When C$_{16}$H$_{12}$BClN$_{2}$ (P2$_{1}$) is calculated with r2SCAN+rVV10, the effective mass of holes in the a direction is 1.2 mₑ.